Simulation summary

Calculations on Rb2CuCrS4 (No. 70) with HSE06 hybrid DFT yield a computed minimum direct band gap of 1.45 eV.
With HSE06 hybrid DFT, we obtain for ordered K1.5Li0.5NpTe3 (No. 12) a computed minimum direct band gap of 1.67 eV.
With HSE06 hybrid DFT, we obtain for TaSeAt (No. 216) a computed minimum direct band gap of 0.58 eV.
With HSE06 hybrid DFT, we obtain for TlBrO4 (No. 62) a computed minimum direct band gap of 4.94 eV, a computed band gap in the presence of spin-orbit coupling of 4.75 eV and a computed lowest direct bandgap including spin-orbit interaction of 4.88 eV.
With HSE06 hybrid DFT, we obtain for Sr2SnF8 (No. 12) a computed minimum direct band gap of 6.85 eV, a computed band gap in the presence of spin-orbit coupling of 6.85 eV and a computed lowest direct bandgap including spin-orbit interaction of 6.85 eV.
With HSE06 hybrid DFT, we obtain for BaHgSbH (P3m1) a computed minimum direct band gap of 0.53 eV, a computed band gap in the presence of spin-orbit coupling of 0.30 eV and a computed lowest direct bandgap including spin-orbit interaction of 0.30 eV.
Calculations on La2SnSe4 (No. 12) with HSE06 hybrid DFT yield a computed minimum direct band gap of 1.78 eV, a computed band gap in the presence of spin-orbit coupling of 1.46 eV and a computed lowest direct bandgap including spin-orbit interaction of 1.74 eV.
Calculations on Na2Ba6Nb2O9(PO4)2 (No. 164) with HSE06 hybrid DFT yield a computed minimum direct band gap of 4.68 eV and a computed band gap in the presence of spin-orbit coupling of 4.67 eV.